Computed values

Within r2SCAN+U+rVV10, Na2MnSnCl6 (R3) is found to have a mean energy of the filled chlorine 3p states measured from the valence band edge of -2.68 eV.
Within r2SCAN, BaNd<sub>2</sub>ZnS<sub>5</sub> (No. 140) is found to have a mean energy of the filled sulfur 3p states measured from the valence band edge of -2.15 eV.
Within r2SCAN+U, KLiNp2Cl8 (P-1) is found to have a mean energy of the filled chlorine 3p states measured from the valence band edge of -3.10 eV.
CuGaI<sub>2</sub>Br<sub>2</sub> (No. 1) was studied in r2SCAN+rVV10, where its mean energy of the filled iodine 5p states measured from the valence band edge equals -2.55 eV, its electron occupation of the 4p subshell per bromine atom equals 5.3 and its mean energy of the filled bromine 4p states measured from the valence band edge equals -3.23 eV.